Crystal, Symmetry, System, Method, Remark, Highest optical phonon frequency at Γ [cm⁻¹]
C49 TiSi2, Cmcm, +4.5% uniaxial strain along [001], PET-OMat-S (machine-learned potential), without LO-TO splitting, 414
ZrCu4Te4, I-42m, using the Cu4TiTe4 cell parameters, DFT (PBEsol), without LO-TO splitting, 266
CsKZn2P2, P-3m1, -, PET-OMat-S (machine-learned potential), without LO-TO splitting, 297
NbSi4C2Ge3, Imm2, -, HSE06 hybrid DFT, without LO-TO splitting, 804
α-WO3, P4/nmm, applied [001]–[110] shear of +1.5%, PET-OMat-S (machine-learned potential), without LO-TO splitting, 984
WAl2O6, P-31m, -, PET-MAD-S 1.6 (machine-learned potential), without LO-TO splitting, 864
Ge2ZnS2Te, P3m1, -, PET-OMAD-S (machine-learned potential), without LO-TO splitting, 251
TiGeO4, I-4m2, -2.4% biaxial strain in the (110) plane, rigid-ion Morse (force field), without LO-TO splitting, 858